First-principles data

ZrP2S7 (space group Fddd)
functional: r2SCAN and r2SCAN+rVV10
highest polar longitudinal frequency: 640 cm-1

tetragonal ordered Hf0.75Ti0.25O2 (space group I-42m, No. 121)
functional: DFT (r2SCAN)
highest polar longitudinal frequency: 792 cm-1

KSmHP3O10 (space group P-1)
functional: DFT (r2SCAN)
highest polar longitudinal frequency: 2867 cm-1

orthorhombic Sr2BN2F (space group Pnma, No. 62)
functional: DFT (r2SCAN)
highest polar longitudinal frequency: 1778 cm-1

Rb3Ti2Cl9 (space group Cmc21)
functional: r2SCAN+U+rVV10 and HSE06
remark: has imaginary modes
highest polar longitudinal frequency: 390 cm-1

monoclinic MgP2O6 (magnesium metaphosphate) (space group C2/c, No. 15)
functional: DFT (r2SCAN)
highest polar longitudinal frequency: 1380 cm-1

monoclinic Ti4Gd2O11 (space group C2/c, No. 15)
functional: r2SCAN and HSE06
highest polar longitudinal frequency: 855 cm-1

monoclinic V3SnO9 (space group Cc, No. 9)
functional: r2SCAN+U and HSE06
highest polar longitudinal frequency: 1021 cm-1